Simulation summary

Nb$_{3}$Mn$_{8}$In in Cm was studied in DFT (r2SCAN), where its nearest neighbours (Mn–Mn) equals 2.42 Å, its nearest neighbours (Nb–Nb) equals 2.79 Å, its nearest neighbours (Nb–Mn) equals 2.85 Å and its nearest neighbours (Mn–In) equals 2.89 Å.
Within DFT (r2SCAN), MoMnSb in F-43m is found to have a nearest neighbours (Mn–Sb) of 2.55 Å and a nearest neighbours (Mo–Mn) of 2.55 Å.
TlCdIBr$_{2}$ in P2$_{1}$/m was studied in r²SCAN+rVV10, where its nearest neighbours (Cd–Br) equals 2.57 Å, its nearest neighbours (Cd–I) equals 2.74 Å and its nearest neighbours (Tl–Br) equals 3.38 Å.
PdAg$_{2}$Au$_{3}$ in P2$_{1}$/m was studied in DFT (r2SCAN), where its nearest neighbours (Pd–Au) equals 2.85 Å, its nearest neighbours (Ag–Ag) equals 2.86 Å and its nearest neighbours (Ag–Au) equals 2.86 Å.
double perovskite Cs$_{2}$AgInF$_{6}$ in Fm-3m was studied in DFT (r2SCAN), where its nearest neighbours (In–F) equals 2.09 Å, its nearest neighbours (Ag–F) equals 2.44 Å and its nearest neighbours (Cs–F) equals 3.21 Å.
Within DFT (r2SCAN), LaAuN in P4/nmm is found to have a nearest neighbours (Au–N) of 2.36 Å and a nearest neighbours (La–N) of 2.42 Å.
C6H6Cl2CuN4 in P-1 was studied in r²SCAN+rVV10, where its nearest neighbours (C–H) equals 1.08 Å, its nearest neighbours (N–N) equals 1.12 Å, its nearest neighbours (C–N) equals 1.34 Å, its nearest neighbours (Cu–N) equals 2.01 Å and its nearest neighbours (Cu–Cl) equals 2.23 Å.
Tl2AlCr2S6 in C2/m was studied in DFT (r2SCAN), where its nearest neighbours (Al–S) equals 2.40 Å, its nearest neighbours (Cr–S) equals 2.40 Å and its nearest neighbours (Tl–S) equals 3.08 Å.
Within r²SCAN+U, Rb$_{2}$USi$_{3}$O$_{9}$ in P6$_{3}$/m is found to have a nearest neighbours (Si–O) of 1.61 Å, a nearest neighbours (U–O) of 2.26 Å and a nearest neighbours (Rb–O) of 2.96 Å.
BaRh$_{2}$IrGa$_{4}$ in R-3m was studied in DFT (r2SCAN), where its nearest neighbours (Ir–Ga) equals 2.56 Å, its nearest neighbours (Rh–Ga) equals 2.56 Å and its nearest neighbours (Ba–Ga) equals 3.36 Å.
HfZrNi in Cm was studied in DFT (r2SCAN), where its nearest neighbours (Ni–Ni) equals 2.53 Å, its nearest neighbours (Hf–Ni) equals 2.57 Å and its nearest neighbours (Zr–Ni) equals 2.59 Å.
TmMoO$_{4}$F in P2$_{1}$/c was studied in DFT (r2SCAN), where its nearest neighbours (Mo–O) equals 1.73 Å and its nearest neighbours (Tm–F) equals 2.18 Å.
AcV$_{3}$O$_{9}$ in C222$_{1}$ was studied in DFT (r2SCAN), where its nearest neighbours (V–O) equals 1.64 Å and its nearest neighbours (Ac–O) equals 2.55 Å.
Within r²SCAN+rVV10, Rb$_{3}$Sc$_{2}$PaS$_{6}$ in C2/m is found to have a nearest neighbours (Sc–S) of 2.65 Å, a nearest neighbours (Pa–S) of 2.74 Å and a nearest neighbours (Rb–S) of 3.22 Å.
CsRb$_{2}$Au$_{3}$P$_{2}$ in R-3m was studied in r²SCAN+rVV10, where its nearest neighbours (Au–P) equals 2.40 Å, its nearest neighbours (Rb–P) equals 3.39 Å and its nearest neighbours (Cs–Au) equals 3.82 Å.
Within DFT (r2SCAN), Mg$_{2}$IrAg in Fm-3m is found to have a nearest neighbours (Mg–Ag) of 2.75 Å and a nearest neighbours (Mg–Ir) of 2.75 Å.
Tl$_{5}$SbO$_{5}$ in Cmc2$_{1}$ was studied in DFT (r2SCAN), where its nearest neighbours (Sb–O) equals 1.98 Å and its nearest neighbours (Tl–O) equals 2.42 Å.
Within r²SCAN+rVV10, Cs2SnP2 in Ibam is found to have a nearest neighbours (Sn–P) of 2.54 Å and a nearest neighbours (Cs–P) of 3.67 Å.
Cs4LaPm3Se8 in R-3m was studied in r²SCAN+rVV10, where its nearest neighbours (Pm–Se) equals 2.96 Å, its nearest neighbours (La–Se) equals 3.01 Å and its nearest neighbours (Cs–Se) equals 3.56 Å.
Mg$_{2}$HfS$_{4}$ in P4$_{1}$22 was studied in DFT (r2SCAN), where its nearest neighbours (Mg–S) equals 2.43 Å and its nearest neighbours (Hf–S) equals 2.49 Å.
dinickel germanide in P2$_{1}$/m was studied in DFT (r2SCAN), where its nearest neighbours (Ni–Ge) equals 2.32 Å.
Ca8NiAu2 in C2/m was studied in DFT (r2SCAN), where its nearest neighbours (Ca–Ni) equals 2.74 Å and its nearest neighbours (Ca–Au) equals 3.01 Å.
Within DFT (r2SCAN), Ca$_{4}$CuAuN$_{2}$ in Amm2 is found to have a nearest neighbours (Ca–N) of 2.39 Å and a nearest neighbours (Cu–Au) of 2.66 Å.
ZrMnPt$_{6}$ in P4/mmm was studied in DFT (r2SCAN), where its nearest neighbours (Mn–Pt) equals 2.78 Å, its nearest neighbours (Pt–Pt) equals 2.78 Å and its nearest neighbours (Zr–Pt) equals 2.81 Å.